DFT results

* clean W(110), ordered monolayer of the sulfonic acid C18H38O3S (R-SO3H → RSO3* + ½ H2, R = octadecyl), 4.72 molecules per nm², 1 per cell: BEEF-vdW on rev-vdW-DF2 geometries (remark: not checked against measurements) monolayer formation energy per molecule from the uncoated substrate and the vapor (negative values favorable) -3.30 eV, substrate work function before coating 5.07 eV
* unsupported 8-cation-layer HfO2 (112) slab cleaved from the tetragonal P42/nmc phase, indexed on a 3.6 × 3.6 × 5.2 Å cell, with 1 HCl taken up on each face per 36 Å² cell: PBEsol on r2SCAN+rVV10 geometries (remark: not checked against measurements; the bare film is only metastable; it may have no barrier to the lower form; only metastable) ΔE per adsorbed HCl with respect to the clean film (negative when adsorption is favored) -2.647 eV
* ordered Hf0.5Zr0.5O2 [Pc, #7], La–Y defect pair (La_Hf–Y_Zr), polar orthorhombic phase, Hf and Zr in alternate (001) planes, charge -1, spin 1/2, about C1 symmetry, nucleus: O with 2 Hf at 2.13 to 2.20 Å, 1 Zr at 2.27 Å and 1 O at 2.28 Å, with the most spin: DD-PBE0 on HSE06 geometries (remark: this charge is never the stable one; the defect's images may have set the spin's place) ¹⁷O isotropic hyperfine coupling constant -52.7 MHz, electron–nuclear dipolar coupling constant T for ¹⁷O (A∥ = A_iso + 2T) -85.5 MHz, electric quadrupole interaction constant eQV_zz/h of O-17 -8.18 MHz, Voronoi spin population of the atom 0.537 electrons
* Ru-doped Σ7 (111) twist grain boundary in fcc Cu, substituting for Cu, 0.86 solute atoms per nm²: LAK + Landauer transport (remark: the same calculation in r2SCAN missed its lab check on pure metals' clean boundaries; the solute hardly binds there; the solute's site lies off the boundary plane; the solute changed the boundary's structure; may not be converged) excess specific resistance relative to the clean boundary 0.135 fΩ m², AR 0.239 fΩ m², average probability of electron reflection 21.1 %, ballistic Landauer conductance per unit area 0.8807 ×10¹⁵ S/m²
* a bilayer of BiTeI (Te-Bi-I from the bottom) on BiTeI (I-Bi-Te from the bottom) in AcB BcA stacking, sites lettered from the bottom, anions in capitals: DFT-LDA (remark: not checked against measurements) energy relative to AcB CaB stacking 138.04 meV per unit cell, spacing of the atomic planes bounding the van der Waals gap 3.865 angstrom
* non-crystalline In–Ga–Zn oxide with [In]:[Ga]:[Zn] = 3:2:1, O atom (bonded to 1 In, 1 Ga and 1 Zn; 1.48 Å from the defect) at interstitial H (charge -1; as a hydroxyl; nearest metals Ga at 2.3 Å, Zn at 2.6 Å, In at 2.7 Å, Ga at 2.7 Å and Ga at 3.0 Å): r2SCAN meta-GGA (remark: such values missed their lab check; a learned potential made the glass; it may ionize in a larger cell; metals trap two of the electrons, and in HSE06 such forms are almost never as stable as charge +1; the sign means little, as η is near 1) ¹⁷O QCC (C_Q) -2.78 MHz, EFG tensor asymmetry 0.99
* aqueous conversion of [Zr(C5H8NO4)(OH)3(H2O)] (distorted octahedral, singlet, ligand bound by 2 carboxyl O, protonated at amine N) to [Zr(C5H7NO4)(OH)2(H2O)] (octahedral, singlet, ligand bound by 1 amine N and 2 carboxyl O), balanced by liquid water; ligand, in any protonation state: L-glutamate: ωB97M-V/SMD//B3LYP-D4 with no outer waters (remark: not checked against measurements) standard Gibbs free energy change at 25 °C 0.2 kJ mol⁻¹
* zinc monoxide (ZnO) [P63mc, #186], wurtzite structure, in compression along [10-10], other stresses relaxed: r2SCAN meta-GGA transverse strain ε_[-12-10] under an applied compressive strain of 12% 7.1 %, transverse strain ε_[-12-10] under an applied compressive strain of 14% 8.7 %, transverse strain ε_[-12-10] under an applied compressive strain of 16% 10.6 %, transverse strain ε_[-12-10] under an applied compressive strain of 18% 12.9 %